Computed values

| crystal | space group | method | remark | result |
|---|---|---|---|---|
| trigonal Cd2HgS2Te | P3m1, No. 156 | PBEsol | - | theoretical energy gap 0.00 eV |
| tetragonal AlHg2AgS4 | I-42m, No. 121 | PBEsol | - | E_form -0.48 eV/atom |
| rhombohedral ScYP2 | R-3m, No. 166 | LDA | - | average volume per atom 19.5 Å³/atom |
| orthorhombic TiSi3C4 | Amm2, No. 38 | r2SCAN | doubtful | directionally averaged hole effective mass (harmonic mean) 1.978 m₀ |